Computed values

Crystal & Symmetry & System & Theory & Remark & Lattice thermal conductivity κ$_{L}$ at 200 K [W m⁻¹ K⁻¹] & Lattice thermal conductivity κ$_{L}$ at 400 K [W m⁻¹ K⁻¹] & Lattice thermal conductivity κ$_{L}$ at 600 K [W m⁻¹ K⁻¹] \\
\hline
AlN & - & Fe interstitial defect, 1×10^20 uncharged defects per cm³, each with 2 unpaired electrons, mean over directions & r²SCAN + T-matrix and Boltzmann transport & this method missed its lab check; leaves out scattering by the defect's spin or reorientation & 206 & 111 & 79.2 \\
zinc-blende BN & - & C atom occupying a B lattice site, 1 × 10²⁰ cm⁻³ neutral defects, each with 1 unpaired spin & HSE06 (partly with r²SCAN force constants) + T-matrix and Boltzmann transport & the same calculation in r2SCAN missed its lab check; leaves out scattering by the defect's spin or reorientation & 1290 & 480 & 359 \\
MgO & - & Sb atom occupying a Mg lattice site, defects of charge +3 at 1 × 10²⁰ cm⁻³, no scattering by free electrons or holes & r²SCAN + T-matrix and Boltzmann transport & this method missed its lab check on dopants that give free carriers; the defect's scattering is probably a little low & 50.6 & 28.5 & 19.5 \\
bixbyite In$_{2}$O$_{3}$ & Ia$\bar{3}$ & Li atom occupying an In lattice site, In(C2) site, q = -2, without phonon-carrier scattering, n$_{def}$ = 1e20 cm⁻³ & r²SCAN + T-matrix and Boltzmann transport & this method missed its lab check on dopants that give free carriers; the defect's scattering is probably a little low; the change in the bonds probably reaches beyond the atoms calculated; rough, as an atom is too loosely held to be harmonic & 16.8 & 8.34 & 5.78 \\
4H-SiC & - & Co atom occupying a Si lattice site, polytype 4H, Si h-site, defect charge -2, spin 2S = 3, no carrier-phonon scattering, N$_{def}$ = 1×10²⁰ cm⁻³, orientational average & PBEsol (partly with r²SCAN force constants) + T-matrix and Boltzmann transport & the same calculation in r2SCAN missed its lab check on dopants that give free carriers; the defect's scattering is probably a little low; leaves out scattering by the defect's spin or reorientation; from a small supercell, whose images affect the defect strongly & 355 & 142 & 95.0 \\
wurtzite BeO & - & Li atom occupying a Be lattice site, -1 charge state, 1 × 10²⁰ defects per cm³, excluding scattering by free carriers, isotropic average & r²SCAN + T-matrix and Boltzmann transport & this method missed its lab check on dopants that give free carriers; the defect's scattering is probably a little low & 383 & 173 & 112 \\
C & Fd-3m & Au on C's site, charge -1, 2 unpaired electrons, no free-carrier scattering, 1e20 defects/cm³ & HSE06 (partly with r²SCAN force constants) + T-matrix and Boltzmann transport & the same calculation in r2SCAN missed its lab check on dopants that give free carriers; leaves out scattering by the defect's spin or reorientation; rough, as its spin state depends on the k-points & 276 & 337 & 343 \\
alpha-Al2O3 & R-3c & N on O's site, charge -1, no free-carrier scattering, 1e20 defects/cm³, averaged over directions & PBEsol (partly with r²SCAN force constants) + T-matrix and Boltzmann transport & the same calculation in r2SCAN missed its lab check on dopants that give free carriers; the defect's scattering is probably a little low & 67.0 & 24.4 & 15.6 \\
rhombohedral ZnInGaO$_{4}$ & R3m & vacancy on the Zn sublattice, modeled as ordered, 1 x 10^20 defects per cm^3 of charge -2, ignoring phonon scattering by free carriers, mean over all directions & PBEsol (partly with r²SCAN force constants) + T-matrix and Boltzmann transport & the same calculation in r2SCAN missed its lab check on dopants that give free carriers; the defect's scattering is probably a little low; the real, disordered material conducts heat much less well; a lower structure may have been missed; this charge state may not be the stable one & 26.9 & 13.0 & 8.61 \\
ZnO & - & Ta atom occupying a Zn lattice site, +3 charge state, 1 × 10²⁰ defects per cm³, excluding scattering by free carriers, isotropic average & r²SCAN + T-matrix and Boltzmann transport & this method missed its lab check on dopants that give free carriers; the defect's scattering is probably a little low & 24.8 & 15.7 & 11.5 \\
GaP & - & O atom occupying a P lattice site, defects of charge +1 at 1 × 10²⁰ cm⁻³, no scattering by free electrons or holes & r²SCAN + T-matrix and Boltzmann transport & this method missed its lab check on dopants that give free carriers; the defect's scattering is probably a little low & 46.8 & 27.1 & 19.6 \\
zinc-blende BP & - & Mg interstitial defect, defects of charge +2 at 1 × 10²⁰ cm⁻³, no scattering by free electrons or holes & PBEsol (partly with r²SCAN force constants) + T-matrix and Boltzmann transport & the same calculation in r2SCAN missed its lab check on dopants that give free carriers; from a small supercell, whose images affect the defect strongly & 406 & 181 & 126 \\
InP & - & B atom occupying a P lattice site, defects of charge -2 at 1 × 10²⁰ cm⁻³, no scattering by free electrons or holes & PBEsol (partly with r²SCAN force constants) + T-matrix and Boltzmann transport & the same calculation in r2SCAN missed its lab check on dopants that give free carriers; the defect's scattering is probably a little low & 47.1 & 23.2 & 14.6 \\
zinc-blende AlP & F-43m & Sn on P's site, charge -1, no free-carrier scattering, 1e20 defects/cm³ & PBEsol (partly with r²SCAN force constants) + T-matrix and Boltzmann transport & the same calculation in r2SCAN missed its lab check on dopants that give free carriers; the defect's scattering is probably a little low & 50.5 & 28.5 & 20.1 \\
Si & - & substitutional Co, defects of charge +1 at 1 × 10²⁰ cm⁻³, no scattering by free electrons or holes & HSE06 (partly with r²SCAN force constants) + T-matrix and Boltzmann transport & the same calculation in r2SCAN missed its lab check on dopants that give free carriers; from a small supercell, whose images affect the defect strongly & 144 & 72.8 & 50.2 \\
monoclinic ZrO$_{2}$ & - & In atom occupying a Zr lattice site, -1 charge state, 1 × 10²⁰ defects per cm³, excluding scattering by free carriers, isotropic average & HSE06 (partly with r²SCAN force constants) + T-matrix and Boltzmann transport & the same calculation in r2SCAN missed its lab check on dopants that give free carriers; the defect's scattering is probably a little low; the host's anharmonic force constants fit less well than usual & 16.3 & 7.81 & 5.44 \\